First-principles data

Calculations on Cd5SSe4 (I-4) with HISS yield a calculated minimum direct energy gap of 1.983 eV.

Calculations on WV3N4 (P3m1) with PET-OMat-S (machine-learned potential) yield a volume per atom of 11.2 Å³ per atom.

With PBEsol, we obtain for In5N2PAs2 (R3m) (+2.4% biaxial strain in the (0001) plane) (remark: without LO-TO splitting) a top zone-centre optical mode of 505 cm-1.

Calculations on CdInNO (Pmc2₁) with PBEsol+U+D4 yield a volume per atom of 15.6 Å³ per atom.

Calculations on SrZnCuGe₂ (I-4m2) with PBEsol (remark: doubtful: two programs disagree under PBEsol) yield a lowest zone-center optical phonon frequency (negative if imaginary) of 48.97 cm-1.

With r2SCAN, we obtain for KTaO3 (Pm-3m) (remark: without LO-TO splitting) a top zone-centre optical mode of 534 cm-1. Experiment gives it a highest zone-centre phonon of 838 cm⁻¹ (cubic perovskite, 295 K, infrared reflectance).

Calculations on ZrV₂GaN (Cmcm) with HSE06 yield an E_f of -0.81 eV atom⁻¹.

With HISS+SOC, we obtain for WPt₂Cu (P4/mmm) a calculated band gap Eg of 0.00 eV.